DFT results

hexagonal Ti(0001)/cubic BaSnO₃(100) stack, fit 2
functional: r2SCAN+rVV10
remark: this method failed a lab check: work of separation
work of separation (WoS): 4.97 J m-2